First-principles data

DFT-PBEsol gives the Si adatom on YSi(001) (CrB prototype, Si/Y termination) (non-reconstructed surface) (remark: the same calculation in r2SCAN missed its lab check on pure metals' adatoms; this ideal face wouldn't be stable in equilibrium) a migration barrier (along [100]) of 1.88 eV and a migration barrier (across [100]) of 1.88 eV.
DFT-PBEsol gives CaHgSn (space group P63mc) (r2SCAN structure) a ballistic conductance per area (across the (0001) plane) of 0.0840 ×10¹⁵ S/m², a ballistic conductance per area (across the (10-10) plane) of 0.139 ×10¹⁵ S/m², a ballistic conductance per area (across the (11-20) plane) of 0.141 ×10¹⁵ S/m² and a ballistic conductance per area (across the (10-11) plane) of 0.131 ×10¹⁵ S/m².
DFT-PBEsol predicts that off-center H on Ir's site in IrAl (space group Pm-3m) (remark: not checked against measurements) has a formation energy relative to that of H's most stable site (extreme Ir-rich limit, where a native defect costs no energy) of 0.23 eV, a formation energy relative to that of H's most stable site (extreme Al-rich limit, where a native defect costs no energy) of 0.00 eV and a formation energy relative to that of H's most stable site (chemical potentials midway between their two extremes) of 0.07 eV.
dielectric-dependent range-separated hybrid r2SCAN predicts that Te-substitutional Co in freestanding ML 2H-MoTe2 has a most stable charge with Fermi level in mid gap of 0.00 e, a highest stable charge of 1 e and a lowest stable charge of -1 e.
a mean-field microkinetic model on RPBE//rev-vdW-DF2 (worse than guessing on published processes) predicts that Rh growth on Rh(111) by thermal ALD with alternating pulses of Rh(acac)3 and H2 (doses: 10 Pa for 2 s then 100 Pa for 10 s, with 5 s purges, acac: acetylacetonate) (remark: this model missed its lab check; the model has no sink for the precursor's carbon, so any that stays limits growth; no growth of Rh; that may be false, as this functional puts deposition too far uphill) has a net Rh growth per cycle (100 °C) of 0.00 atoms/nm², a net Rh growth per cycle (200 °C) of 0.00 atoms/nm², a net Rh growth per cycle (300 °C) of 0.00 atoms/nm² and a net Rh growth per cycle (400 °C) of 0.00 atoms/nm².
transition-state theory on r2SCAN+rVV10 gives the reaction O-H* + HfCpCl3 → O-HfCl3* + CpH (HfCpCl3 = trichloro(cyclopentadienyl)hafnium) at a full inhibitor layer of (dimethylamino)trimethylsilane (bound by SiMe3(NMe2) + H* → SiC3H9* + C2H7N; 2.5 per nm²), less one molecule per cell, on a-HfO2 slab with 6.7 surface OH per nm² (1.19 nm² surface unit cell, gas-phase pressure of 10 Pa) (remark: not checked against measurements; one patch of a glass that a learned potential made; with estimated vibrations) a log10 of the prefactor of the reaction from the adsorbed state in s⁻¹ (250 °C) of 13.1 and a log10 of the rate constant of the reaction from the adsorbed state in s⁻¹ (250 °C) of 1.3.
HSE06-D3//r2SCAN+rVV10 predicts that MoF6 on fluorinated wurtzite ZnO(10-10) with 11.9 F/nm² (coverage 0.75 per nm², reacted: split into MoOF5 (with O from the surface, on Zn) and F (on Zn), 1 Mo-F bond opened) (remark: not checked against measurements; the surface is metastable, as it has a lower form; other products may be lower) has a reactive adsorption energy from the gas (negative if exothermic) of -1.79 eV.
DFT-r2SCAN gives an O atom (bonded to 2 Ga and 1 Zn at 1.82 to 1.99 Å) in amorphous 1:2:1 indium-gallium-zinc oxide (melt-quench model no. 4, without defects) (remark: such values missed their lab check; a learned potential made the glass) a quadrupole coupling C_Q of ¹⁷O of 4.68 MHz and a field-gradient asymmetry η of 0.46.
DFT-r2SCAN predicts that a Zn atom (neighbours O at 1.90, 1.93, 1.93 and 2.01 Å; nearest metal In at 2.96 Å) in amorphous In-Ga-Zn oxide (In:Ga:Zn = 10:1:1) (defect-free, quenched sample 1) (remark: not checked against measurements; a learned potential made the glass) has an initial-state Zn 1s binding-energy shift (relative to its element's mean in the defect-free film) of -0.17 eV.
DD-RSH-CAM gives the Zn_i defect in Si2CN4 (space group Aea2) (remark: this charge state isn't settled) a distance from the Zn atom to its nearest neighbour, N (charge +2) of 2.07 Å, a distance from the Zn atom to its nearest neighbour, C (charge 0) of 2.66 Å, a distance from the Zn atom to its nearest neighbour, C (charge -2) of 1.95 Å, a distance from the Zn atom to its nearest neighbour, N (charge -3) of 1.96 Å and a distance from the Zn atom to its nearest neighbour, C (charge -4) of 1.97 Å.
r2SCAN (VASP) gives Ni interstitial at the (111) intrinsic stacking fault in Ge (space group Fd-3m) (0 charge state, referenced to its preferred site in the bulk) (remark: not checked against measurements) a site energy (0.0 Å from the fault's middle, beside 6 Ge) of -0.224 eV, a site energy (1.6 Å from the fault's middle, beside 6 Ge) of -0.167 eV, a site energy (1.7 Å from the fault's middle, beside 6 Ge) of 0.662 eV, a site energy (3.3 Å from the fault's middle, beside 6 Ge) of -0.098 eV and a site energy (13.1 Å from the fault's middle, beside 6 Ge) of 0.002 eV.
HSE06 + transition-state theory with r2SCAN prefactors predicts that interstitial H in amorphous In-Ga-Zn oxide (In:Ga:Zn = 4:2:3) (168-atom sample no. 3) (remark: a learned potential made the glass; the activation energy is too high, to judge by measurements; corrected for the glass's own relaxation) has a log10 of the defect's diffusivity in cm²/s (at 100 °C, Fermi level at the conduction band minimum, with trapping at charge -1) of -18.6, a log10 of the defect's diffusivity in cm²/s (at 200 °C, Fermi level at the conduction band minimum, with trapping at charge -1) of -14.8, a log10 of the defect's diffusivity in cm²/s (at 300 °C, Fermi level at the conduction band minimum, with trapping at charge -1) of -12.4 and a log10 of the defect's diffusivity in cm²/s (at 400 °C, Fermi level at the conduction band minimum, with trapping at charge -1) of -10.7.